Al_Pb in magnesium plumbide [No. 225] (6.25% Al substitution) was studied in r2SCAN (remark: doubtful), where its D(E) averaged from about 0.4 eV below to about 0.4 eV above EF equals 0.102 states/eV per atom.